{"formula": "a-InGaZnO4 (cooling rate 270 K/ps)", "case": "O atom (bonded to 1 In, 2 Ga and 1 Zn; 3.96 Å from the defect) at interstitial H (charge +1; as a hydroxyl; nearest metals Zn at 2.5 Å, Zn at 2.5 Å, In at 2.7 Å, Ga at 3.0 Å and Ga at 3.0 Å)", "xc": "r²SCAN", "remark": "not checked against measurements; a learned potential made the glass; without the cell's charged background, about 0.2 eV higher per unit of positive charge; with the core hole its sign may differ", "initial-state O 1s binding energy relative to the average for oxygen in the defect-free film [eV]": 0.13, "O 1s BE shift (initial state only, same atom, defective minus pristine) [eV]": 0.04}